When Li4ZnP2 (lithium zinc phosphide) (space group I2_12_12_1, orthorhombic) is calculated with r2SCAN+rVV10, at 300 K with vibrations, the volume at 300 K with vibrations by r2SCAN is 14.64 Å³ per atom.
We ran r2SCAN on the (100) face of Cu12FeAl3S16 (copper iron aluminum sulfide) (space group I-43m, cubic) and found that its surface energy is 0.83 J/m².
When Li3YMg4 (space group Im-3m) is calculated with r2SCAN, the density is 1.78 g/cm³ and the cohesive energy is 1.89 eV/atom.
When K2Mg3Te4 (potassium magnesium telluride) (space group Cm, monoclinic) is calculated with r2SCAN+rVV10, the shear modulus is 9.8 GPa and the Young's modulus is 24.9 GPa.